{"formula": "CaAg2Cs3Cl9", "sg": "No. 164", "xc": "DFT-HSE06", "computed band-gap energy [eV]": 0.00}
{"formula": "SrAuSi", "sg": "P-6m2", "xc": "DFT-r2SCAN", "density of states at the Fermi energy including spin-orbit interaction [per eV per atom]": 0.52}
{"formula": "InAg2Sr2", "sg": "No. 127", "xc": "DFT-r2SCAN", "electron occupation of the 4d subshell per silver atom": 9.9, "mean energy of the filled silver 4d states measured from the Fermi level [eV]": -5.06, "electron occupation of the 5s subshell per indium atom": 1.7, "mean energy of the filled indium 5s states measured from the Fermi level [eV]": -5.07, "electron occupation of the 5p subshell per indium atom": 2.9, "mean energy of the filled indium 5p states measured from the Fermi level [eV]": -1.34}
{"formula": "CsH3", "sg": "No. 63", "xc": "r²SCAN shifted to the HSE06 gap", "na(589 nm)": 1.76, "b-axis refractive index at 589 nm": 1.66, "refractive index for 589 nm light polarised parallel to the c-axis": 1.63}